When an In atom (neighbours O at 2.11, 2.17, 2.20, 2.32 and 2.40 Å; H at 1.82 Å; nearest metal Ga at 3.04 Å; 1.82 Å from the defect) at an O vacancy holding one H (charge -1; as H on metal; the missing O was bonded to 2 In and 1 Ga; nearest metals In at 1.9 Å, In at 2.5 Å, Ga at 3.1 Å, Ga at 3.7 Å and Ga at 3.8 Å) in amorphous InGaZnO₄ (a-InGaZnO₄) is calculated with HSE06 ΔSCF on r²SCAN geometries (remark: not checked against measurements; a learned potential made the glass; it may ionize in a larger cell; metals trap two of the electrons, and in HSE06 such forms are almost never as stable as charge +1; without the cell's charged background, about 0.2 eV higher per unit of positive charge), the XPS chemical shift ΔE_b of the In 3d level relative to its mean in the defect-free film is -0.54 eV.